compound, space group, functional, net magnetization [μB per atom]
FeAsS, P21212, DFT-r2SCAN, 0.00
HgCdO2, C2/m, r2SCAN+D4, 0.00
GaSiP, Imm2, DFT-HSE06, 0.00
Cs3Rh6Bi2As4, I4/mmm, DFT-r2SCAN, 0.00